Calculated properties

* cubic Ge1 W3 (Pm-3n), neutral C interstitial (Cᵢ), supercell size: 32 atoms: PBEsol density of states within about 0.4 eV of the Fermi energy 0.479 states/eV per atom
* rhombohedral Ni2 O6 Pb1 Pt1 (R3): HISS largest on-site spin moment 1.725 Bohr magnetons